Computed values

## W-Co-Al compound W$_4$CoAl$_3$ (space group Cm)
PET-OMat-S (machine-learned potential) results
G$_{VRH}$: 65.48 GPa
Young's modulus (Voigt–Reuss–Hill average): 176.7 GPa
ν (Hill average): 0.349
speed of sound (longitudinal, polycrystalline): 4.826 km s⁻¹
S-wave velocity of the polycrystalline material: 2.324 km s⁻¹
elastic Debye temperature θ$_D$: 315.5 K